DFT results

HSE06 ΔSCF on r2SCAN+rVV10 geometries gives a surface Hf atom (bonded to 4 F and 4 O; 2.3 Å below the adsorbate-free surface's top heavy atom; one of 4 alike) beside intact adsorbed NMe3 on fluorinated (-111) surface of monoclinic HfO₂ with 18.3 F atoms per nm² (adsorbed at an areal density of 0.76/nm²) (remark: its lab check passed, but had no case like this; the surface is metastable, as it has a lower form; a bond of the surface opens; less sure for a transition metal in a compound) a core-level Hf 4f7/2 binding-energy shift (relative to the substrate's own line) of 1.01 eV.